Within PET-OMat-S (machine-learned potential), a neutral vacancy on the Cu sublattice (next to 4 Ag, 6 Cu and 2 Ti) in orthorhombic intermetallic Ti₃AgCu₄ [Pmm2, orthorhombic] (32-atom supercell, referenced to the pure elements) is found to have a defect formation energy of 0.88 eV.